Simulation summary

| Formula | Space group | Case | Method | Remark | Result |
|---|---|---|---|---|---|
| Au1 Cu3 | Pm3̄m | decohesion between adjacent (111) planes, L12, cleavage-plane spacing 2.16 Å, symmetric Cu/Au mixed termination | DFT (r2SCAN) | - | unrelaxed separation energy at an opening displacement of 0.15 Å 0.102 J/m^2; unrelaxed separation energy at an opening displacement of 0.3 Å 0.332 J/m^2; unrelaxed separation energy at an opening displacement of 0.45 Å 0.610 J/m^2; unrelaxed separation energy at an opening displacement of 0.49 Å 0.686 J/m^2; unrelaxed separation energy at an opening displacement of 0.6 Å 0.892 J/m^2; unrelaxed separation energy at an opening displacement of 0.8 Å 1.238 J/m^2 |
| the (43-74) twin boundary in WC-type TaN | - | - | r2SCAN + Landauer transport | this method missed its lab check on pure metals' clean boundaries; a lower structure may exist; sensitive to the cell, as the crystal has few channels | Sharvin-corrected specific resistance 69.6 fΩ m²; mean reflection coefficient for electrons 69.3 %; Landauer–Büttiker conductance per unit area 0.009959 ×10¹⁵ S/m² |